B11 AgTi (P4/nmm, #129), substitutional In on the Ag site, 1 in 16 / r²SCAN / density of states N(E) averaged over approximately EF ± 0.4 eV 0.561 states/eV per atom